DFT results

According to PBEsol + non-self-consistent spin-orbit coupling on rescaled r2SCAN geometries, a freestanding 0.7 nm (110) film of tantalum metal [Im-3m, No. 229] (3 atomic layers thick, top surface covered by an ordered nitrogen overlayer at 6.5 atoms nm⁻², T = 300 K, current ∥ [001]) (remark: not checked against measurements) has a width-normalized ballistic conductance at ΔE_F = -0.2 eV of 10.7 G₀/nm, a width-normalized ballistic conductance at ΔE_F = -0.1 eV of 10.1 G₀/nm, a width-normalized ballistic conductance at ΔE_F = +0.1 eV of 9.56 G₀/nm and a width-normalized ballistic conductance at ΔE_F = +0.2 eV of 10.2 G₀/nm.

According to HSE06 on r2SCAN geometries, an In atom (bonded to 6 O at 2.11 to 2.23 Å) in amorphous In-Ga-Zn-O (In:Ga:Zn = 2:1:2) (melt-quench model no. 2, without defects) (remark: such values missed their lab check, which had only other elements; a learned potential made the glass) has a ¹¹⁵In NMR quadrupolar coupling parameter C_Q of 127 MHz.

According to HSE06, P on Ga's site in zinc-blende GaSb [F-43m] (with the pure elements as reservoirs) (remark: an unsure finite-size correction; not checked against measurements) has an E_form (E_F at midgap) of 2.27 eV, a thermodynamically stable charge state at E_F = E_VBM + E_g/2 of 1 e, a formation energy E_f of the defect with charge +2 for a Fermi level at the top of the valence band of 1.63 eV, a formation energy E_f of the defect with charge +1 for a Fermi level at the top of the valence band of 1.83 eV and a formation energy E_f of the defect with charge 0 for a Fermi level at the top of the valence band of 2.34 eV.

At the r2SCAN with semicore states level, an O atom (bonded to 2 In and 2 Zn at 1.95 to 2.14 Å) in amorphous In-Ga-Zn-O (In:Ga:Zn = 1:1:2) (melt-quench model no. 5, without defects) (remark: such values missed their lab check; a learned potential made the glass) shows a ¹⁷O NMR quadrupolar coupling parameter C_Q of -3.38 MHz.